First-principles data

[r2SCAN+rVV10//rev-vdW-DF2] the reaction SiCl2N(CH3)2* → SiClN(CH3)2* + Cl* on Si/Ti-terminated Ti5Si3(0001) (remark: not checked against measurements; run without spin, with rev-vdW-DF2's change with spin added; the program warned about an electronic state): reaction energy at infinite separation of the adsorbed species = -1.31 eV
[r2SCAN on HSE06 geometries] m-HfO2, nearest-neighbor Mg_{Hf}–S_{O} pair, charge +1, spin 1/2, on the O site with 3 Hf at a mean 2.08 Å, about C1 symmetry, nucleus: S with 1 O at 1.61 Å, 1 Mg at 2.43 Å and 2 Hf at 2.70 to 2.95 Å, part of the defect and with the most spin (remark: this charge is never the stable one): ³³S nuclear quadrupole coupling constant = 49.9 MHz, net spin within the atom's Voronoi cell = 0.576 electrons
[PBEsol] trimethylsilylated amorphous SiO2 (2.1 OSiMe3 nm⁻², 2.1 OH nm⁻²), band of the antisymmetric Si-C stretch of CH3 bonded to Si (mixed with the rock of CH3 bonded to Si; 5 modes per cell), supercell cross-section 1.5 nm² (remark: not checked against measurements; one small patch, and a learned potential made the glass; less sure, as it couples to atoms that were held; rough, from few k-points): in-plane infrared intensity I_x + I_y per cell = 70 km/mol
[r2SCAN+rVV10 on rescaled r2SCAN geometries] Si2W (I4/mmm, no. 139), P_{i} migration, P kicks out Si and takes its lattice site en route (remark: not checked against measurements; reaching this path from the most stable site may cost more): E_m along [001] (no ZPE) = 1.24 eV, ZPE-corrected migration barrier in the [001] direction (ZPE from r2SCAN) = 1.22 eV